formula  case  method  remark  solution energy (taking up rock-salt CaO and giving off monoclinic HfO2) [eV per Ca]  change in vacuum-level discontinuity on dopant incorporation (surface near the dopants minus remote surface) [eV]
free-standing ($\bar{1}$11) slab of monoclinic (P21/c) HfO$_2$ with 6 cation layers  clean surfaces, 1 Ca substituting for Hf and 1 O vacancy per 44 Å² cell, dopants in the surface cation layer  LDA on r²SCAN+rVV10 geometries  not checked against measurements  -0.642  -0.88